Calculated properties

| compound | functional | remark | perfect-crystal cleavage energy for the planes of the boundary [J/m^2] |
|---|---|---|---|
| Σ17(223)[11̄0] STGB in rocksalt HfN | DFT (r2SCAN) | not checked against measurements | 4.93 |
| the Σ83 (119)[1-10] symmetric tilt grain boundary in diamond-cubic C | DFT (r2SCAN) | not checked against measurements | 13.04 |
| Σ99 (771)[1-10] symmetric tilt grain boundary in diamond-cubic Si | DFT (r2SCAN) | not checked against measurements | 3.48 |
| Σ5 (110)/(7-10)[001] asymmetric tilt grain boundary in bcc Ta | DFT (r2SCAN) | not checked against measurements | 5.34 |
| the Σ29 (423)[11-2] symmetric tilt grain boundary in diamond-cubic Ge | DFT (r2SCAN) | not checked against measurements | 2.36 |
| Σ15 (5-12)[11-2] symmetric tilt grain boundary in bcc Fe | DFT (r2SCAN) | not checked against measurements | 5.16 |